Simulation summary

1. Sc7InN8 (C2/m, No. 12), +2.25% strain applied along the [010] axis: PBE electron band mass 0.30 m₀